{"compound": "O-covered Ir(111) (0.25 ML, fcc sites, 2×2)", "system": "surface Ir atom (bonded to 9 Ir, and to F of the adsorbate; 1.2 Å below the adsorbate-free surface's top heavy atom; one of 2 alike) beside reacted F2 (split into 2 × F (on Ir)), at a coverage of 0.98/nm²", "method": "r²SCAN on r²SCAN+rVV10 geometries", "remark": "other products may be lower", "ground-state q_Bader(Ir) [e]": 0.32, "final-state partial charge on Ir from Bader analysis, including the charge of the core hole [e]": 0.13}